{"formula": "Janus monolayer Ge₂STe of SnS type with Ge–S in the top sublayer and Ge–Te in the bottom sublayer", "case": "coherent polarization switching at fixed lattice, s = path length over all atoms", "xc": "r2SCAN+rVV10", "remark": "not checked against measurements", "metal-atom polar displacement along the armchair axis (s = 5.11 Å) [Å]": -0.53}